Calculated properties

Calculations on the Tl₂GeO₃(010) surface (Cmc2₁) with r2SCAN meta-GGA yield a surface energy of 0.2 J m⁻².